Simulation summary

| formula | system | functional | remark | result |
|---|---|---|---|---|
| bare (100) face of TiN | reaction MoCl5 → MoCl5* (between the inhibitors) at a full inhibitor layer of methanethiol (bound by MeSH → CH3S* + ½ H2; 6.2 per nm²), A = 1.78 nm², P = 10 Pa | transition-state theory on rev-vdW-DF2//r2SCAN+rVV10 | not checked against measurements; from a constrained structure, not a true saddle; its electronic state is in doubt; the adsorbed precursor is ionized, so this holds only at about one per cell; the product can fall back, so it assumes a further step that takes 1 s; the top may be a constrained point on the way into the layer; with estimated vibrations | log10 of the site-normalised net rate (s⁻¹) at 250 °C, parallel reactions not considered 1.7; log10 of the site-normalised net rate (s⁻¹) at 400 °C, parallel reactions not considered -2.1; log10 of the site-normalised net rate (s⁻¹) at 550 °C, parallel reactions not considered -4.4 |
| a-Al2O3 (7.2 OH/nm²) | reaction Ru(tmm)(CO)3 → Ru(tmm)(CO)2* + CO (Ru(tmm)(CO)3 = tricarbonyl(trimethylenemethane)ruthenium) at a full inhibitor layer of ethanol (bound by EtOH + OH* → C2H5O* + H2O; 5.4 per nm²), less one molecule per cell,, A = 1.11 nm², P = 10 Pa | transition-state theory on optB88-vdW//r2SCAN+rVV10 | not checked against measurements; a product has no bond to the surface, and might desorb; no saddle was found; one patch of a glass that a learned potential made; the products lie above the transition state; the slab has a lower form; with estimated vibrations | log10 of the site-normalised net rate (s⁻¹) at 150 °C, parallel reactions not considered -20.9; log10 of the site-normalised net rate (s⁻¹) at 250 °C, parallel reactions not considered -16.8; log10 of the site-normalised net rate (s⁻¹) at 350 °C, parallel reactions not considered -14.0 |
| amorphous Ta2O5 with 4.7 OH per nm² | reaction C5H13O3Si* + H* → C5H14O3Si at a full inhibitor layer of trimethoxy(propyl)silane (bound by Si(nPr)(OMe)3 + H* → SiC5H13O2* + CH4O; 1.6 per nm²), 1.27 nm² cell | transition-state theory on optB88-vdW//r2SCAN+rVV10 | r2SCAN+rVV10 missed its lab check on layers' densities and losses; a higher saddle may lie on the way; one patch of a glass that a learned potential made; other bonds change too; the loss may only thin the layer; the slab has a lower form | log10 of the site-normalised net rate (s⁻¹) at 150 °C, parallel reactions not considered -8.3; log10 of the site-normalised net rate (s⁻¹) at 250 °C, parallel reactions not considered -2.7; log10 of the site-normalised net rate (s⁻¹) at 350 °C, parallel reactions not considered 0.9; log10 of the site-normalised net rate (s⁻¹) at 450 °C, parallel reactions not considered 2.6 |
| amorphous SiO2 with 4.1 OH per nm² | reaction O-H* + Hf(NEtMe)4 → O-Hf(NEtMe)3* + HNEtMe (Hf(NEtMe)4 = tetrakis(ethylmethylamido)hafnium) at a full inhibitor layer of trimethoxy(propyl)silane (bound by Si(nPr)(OMe)3 + H* → SiC5H13O2* + CH4O; 2.8 per nm²), less one molecule per cell,, 1.45 nm² cell, gas at 10 Pa | transition-state theory on ωB97M-V//r2SCAN+rVV10 | not checked against measurements; crowded by its periodic images; from a constrained structure, not a true saddle; one patch of a glass that a learned potential made; the slab has a lower form; with estimated vibrations | log10 of the site-normalised net rate (s⁻¹) at 150 °C, parallel reactions not considered 3.8; log10 of the site-normalised net rate (s⁻¹) at 250 °C, parallel reactions not considered 1.8; log10 of the site-normalised net rate (s⁻¹) at 350 °C, parallel reactions not considered 0.3 |